| Compound | Space group | Method | g(E$_{F}$) [per eV per atom] |
|---|---|---|---|
| Au$_{3}$Sn$_{2}$ | P-3m1, #164 | r2SCAN | 0.32 |
| EuCoAs$_{2}$ | Cmcm, #63 | r2SCAN | 0.67 |